First-principles data

crystal, space group, method, formation enthalpy [eV/atom]
Nb2Ba2O7, C2/m, HSE, -3.0
Al4Cu2Ni3Pt, P3m1, r²SCAN, -0.5